Simulation summary

crystal, system, theory, remark, total ionization cross section at an incident electron energy of 8 eV [Å²], total ionization cross section at an incident electron energy of 10 eV [Å²], total ionization cross section at an incident electron energy of 12 eV [Å²], total ionization cross section at an incident electron energy of 15 eV [Å²], total ionization cross section at an incident electron energy of 20 eV [Å²], total ionization cross section at an incident electron energy of 30 eV [Å²]
gaseous InH(OiPr), name: hydrido(isopropoxo)indium, binary-encounter-Bethe (BEB) theory on Hartree-Fock orbitals with an ωB97M-V threshold, not checked against measurements, 0.0437, 0.349, 0.769, 1.98, 4.86, 9.04
gaseous AlMe(OSiH3), name: methyl(siloxo)aluminium, binary-encounter-Bethe (BEB) theory on Hartree-Fock orbitals with an ωB97M-V threshold, not checked against measurements, 0.130, 0.534, 0.892, 2.05, 4.73, 8.36